First-principles data

amorphous Al2O3 with 7.2 OH per nm², reaction O-H* + Si3H8 → O-SiH(SiH3)2* + H2, 1.11 nm² cell | ωB97M-V//r²SCAN+rVV10 (remark: r2SCAN+rVV10 missed its lab check on barriers; a higher saddle may lie on the way; an unconfirmed saddle; one patch of a glass that a learned potential made; other bonds change too; the slab has a lower form) | transition-state energy relative to the separated reactants 0.45 eV
a-HfO2 (6.7 OH/nm²), reaction C5H9O2* + H2O → tBuCOOH + OH* at a full inhibitor layer of pivalic acid (bound by tBuCOOH + OH* → C5H9O2* + H2O; 3.3 per nm²), 1.19 nm² periodic slab, gas held at 10 Pa | transition-state theory on HSE06-D3(BJ)//r²SCAN+rVV10 (remark: r2SCAN+rVV10 missed its lab check on layers' densities and losses; one patch of a glass that a learned potential made) | Arrhenius-form activation energy for release of the gaseous product from the surface at 250 °C 0.78 eV | base-10 logarithm of the product desorption rate constant in s⁻¹ at 250 °C 11.3